* Si(110):H with one Si–H bond per top-layer atom, reaction Si-H* + GeCl4 → Si-GeCl3* + HCl, 1.25 nm² supercell: r2SCAN+rVV10 r(Ge–Si) for the bond formed, product structure 2.43 angstrom
* non-crystalline InGaZnO4 with 6.9 surface OH groups per square nanometer, reaction O-H* + MoOCl4 → O-MoOCl3* + HCl, 1.16 nm² supercell: ωB97M-V//r2SCAN+rVV10 (remark: not checked against measurements; one patch of a glass that a learned potential made; other bonds change too; the slab has a lower form) reaction energy from the separated reactants to the separated products -1.72 eV
* Si0.5Ge0.5(100)-(2×1), with one H on each dimer atom, reaction Si3H8 → SiH(SiH3)2* + H* (opening one of the surface's Si-Ge bonds), 1.22 nm² cell, gas at 10 Pa: transition-state theory on HSE06-D3(BJ)//r2SCAN+rVV10 (remark: r2SCAN+rVV10 missed its lab check on sticking probabilities; one random arrangement of the alloy; with estimated vibrations) log10 of the net rate per site in s⁻¹ at 150 °C, ignoring competing reactions -17.1, log10 of the net rate per site in s⁻¹ at 250 °C, ignoring competing reactions -13.7, log10 of the net rate per site in s⁻¹ at 350 °C, ignoring competing reactions -11.4, log10 of the net rate per site in s⁻¹ at 450 °C, ignoring competing reactions -9.8
* clean ruthenium (0001) surface, H2O adsorbed on a full inhibitor layer of 2,2,6,6-tetramethyl-3,5-heptanedione (enol) (bound by Hthd → C11H19O2* + ½ H2; 1.9 per nm²), 1.57 nm² supercell: transition-state theory on rev-vdW-DF2//r2SCAN+rVV10 (remark: r2SCAN+rVV10 missed its lab check on layers' densities and losses; the reference surface relaxed to a lower form) Arrhenius E_a for molecular desorption at 250 °C 1.09 eV, log10 of the molecular desorption rate constant in s⁻¹ at 150 °C 3.9, log10 of the molecular desorption rate constant in s⁻¹ at 250 °C 6.4, log10 of the molecular desorption rate constant in s⁻¹ at 350 °C 8.1, log10 of the molecular desorption rate constant in s⁻¹ at 450 °C 9.3